{"formula": "glassy zirconium tantalum oxide (Ta/(Zr+Ta) = 0.41)", "xc": "r2SCAN with HSE06's shift", "remark": "a learned potential made the glass", "computed Tauc gap [eV]": 4.837, "refractive index at 633 nm": 2.170}
{"formula": "glassy hafnium tantalum oxide (Hf₀.₈₆Ta₀.₁₄O₂.₀₇)", "xc": "r2SCAN with HSE06's shift", "remark": "a learned potential made the glass", "computed Tauc gap [eV]": 5.028, "refractive index at 633 nm": 2.103}
{"formula": "amorphous Si67Al21Zr12 oxynitride with 64% N", "xc": "r2SCAN with HSE06's shift", "remark": "a learned potential made the glass", "computed Tauc gap [eV]": 3.789, "refractive index at 633 nm": 1.996}
{"formula": "glassy aluminum germanium yttrium oxide (Ge/(Al+Ge+Y) = 0.31, Y/(Al+Ge+Y) = 0.12)", "xc": "r2SCAN with HSE06's shift", "remark": "a learned potential made the glass", "computed Tauc gap [eV]": 4.900, "refractive index at 633 nm": 1.738}
{"formula": "glassy hafnium aluminum scandium silicon oxide (Al/(Hf+Al+Sc+Si) = 0.29, Sc/(Hf+Al+Sc+Si) = 0.13, Si/(Hf+Al+Sc+Si) = 0.12)", "xc": "r2SCAN with HSE06's shift", "remark": "a learned potential made the glass", "computed Tauc gap [eV]": 5.782, "refractive index at 633 nm": 1.908}
{"formula": "glassy SiMgBON (25.6 at.% Si, 11.7 at.% Mg, 6.1 at.% B, 26.1 at.% O and 30.6 at.% N)", "xc": "r2SCAN with HSE06's shift", "remark": "a learned potential made the glass", "computed Tauc gap [eV]": 5.147, "refractive index at 633 nm": 1.802}
{"formula": "glassy Te-Ge-Sb (40 at.% Ge and 8 at.% Sb, balance Te)", "xc": "r2SCAN with HSE06's shift", "remark": "a learned potential made the glass; this method failed a lab check: Tauc gap, between like materials", "computed Tauc gap [eV]": 0.388}
{"formula": "glassy SbTe (atomic ratio Sb:Te = 40:60)", "xc": "r2SCAN with HSE06's shift", "remark": "a learned potential made the glass; this method failed a lab check: Tauc gap, between like materials", "computed Tauc gap [eV]": 0.720}
{"formula": "glassy Ge-Te-Se-Si (28 at.% Te, 20 at.% Se and 12 at.% Si, balance Ge)", "xc": "r2SCAN with HSE06's shift", "remark": "a learned potential made the glass; this method failed a lab check: Tauc gap, between like materials", "computed Tauc gap [eV]": 0.786}
{"formula": "glassy Se-As-Ge (31 at.% As and 16 at.% Ge, balance Se)", "xc": "r2SCAN with HSE06's shift", "remark": "a learned potential made the glass; this method failed a lab check: Tauc gap, between like materials", "computed Tauc gap [eV]": 1.520}
{"formula": "glassy Ge-S-Se (37 at.% S and 14 at.% Se, balance Ge)", "xc": "r2SCAN with HSE06's shift", "remark": "a learned potential made the glass; this method failed a lab check: Tauc gap, between like materials", "computed Tauc gap [eV]": 0.945}
{"formula": "amorphous Ge30Si17S30Te23", "xc": "r2SCAN with HSE06's shift", "remark": "a learned potential made the glass; this method failed a lab check: Tauc gap, between like materials", "computed Tauc gap [eV]": 0.941}
{"formula": "glassy tantalum zirconium titanium oxide (Zr/(Ta+Zr+Ti) = 0.38, Ti/(Ta+Zr+Ti) = 0.19)", "xc": "r2SCAN with HSE06's shift", "remark": "a learned potential made the glass", "computed Tauc gap [eV]": 4.427, "refractive index at 633 nm": 2.214}
{"formula": "glassy zirconium tantalum oxide (Ta/(Zr+Ta) = 0.34)", "xc": "r2SCAN with HSE06's shift", "remark": "a learned potential made the glass", "computed Tauc gap [eV]": 4.805, "refractive index at 633 nm": 2.190}
{"formula": "glassy aluminum titanium oxide (Al₀.₈₃Ti₀.₁₇O₁.₅₈₅)", "xc": "r2SCAN with HSE06's shift", "remark": "a learned potential made the glass", "computed Tauc gap [eV]": 4.389, "refractive index at 633 nm": 1.815}
{"formula": "glassy SiBaBON (22.5 at.% Si, 13.2 at.% Ba, 6.8 at.% B, 35.6 at.% O and 21.9 at.% N)", "xc": "r2SCAN with HSE06's shift", "remark": "a learned potential made the glass", "computed Tauc gap [eV]": 4.954, "refractive index at 633 nm": 1.761}
{"formula": "glassy Te-Ge (26 at.% Ge, balance Te)", "xc": "r2SCAN with HSE06's shift", "remark": "a learned potential made the glass; this method failed a lab check: Tauc gap, between like materials", "computed Tauc gap [eV]": 0.604}
{"formula": "glassy aluminum strontium oxide (Sr/(Al+Sr) = 0.26)", "xc": "r2SCAN with HSE06's shift", "remark": "a learned potential made the glass", "computed Tauc gap [eV]": 5.403, "refractive index at 633 nm": 1.669}
{"formula": "glassy aluminum lead silicon tellurium oxide (Al/(Al+Pb+Si+Te) = 0.25, Pb/(Al+Pb+Si+Te) = 0.16, Si/(Al+Pb+Si+Te) = 0.07)", "xc": "r2SCAN with HSE06's shift", "remark": "a learned potential made the glass", "computed Tauc gap [eV]": 3.703, "refractive index at 633 nm": 2.023}
{"formula": "amorphous Ta70Bi30 oxide", "xc": "r2SCAN with HSE06's shift", "remark": "a learned potential made the glass", "computed Tauc gap [eV]": 4.282, "refractive index at 633 nm": 2.199}
{"formula": "amorphous Hf68Si21La11 oxide", "xc": "r2SCAN with HSE06's shift", "remark": "a learned potential made the glass", "computed Tauc gap [eV]": 5.592, "refractive index at 633 nm": 1.961}
{"formula": "glassy titanium silicon tungsten oxide (Si/(Ti+Si+W) = 0.13, W/(Ti+Si+W) = 0.12)", "xc": "r2SCAN with HSE06's shift", "remark": "a learned potential made the glass", "computed Tauc gap [eV]": 4.097, "refractive index at 633 nm": 2.175}
{"formula": "glassy tantalum lanthanum titanium silicon oxide (La/(Ta+La+Ti+Si) = 0.3, Ti/(Ta+La+Ti+Si) = 0.27, Si/(Ta+La+Ti+Si) = 0.09)", "xc": "r2SCAN with HSE06's shift", "remark": "a learned potential made the glass", "computed Tauc gap [eV]": 4.488, "refractive index at 633 nm": 2.084}
{"formula": "glassy Ge-Te-Se (32 at.% Te and 28 at.% Se, balance Ge)", "xc": "r2SCAN with HSE06's shift", "remark": "a learned potential made the glass; this method failed a lab check: Tauc gap, between like materials", "computed Tauc gap [eV]": 0.532}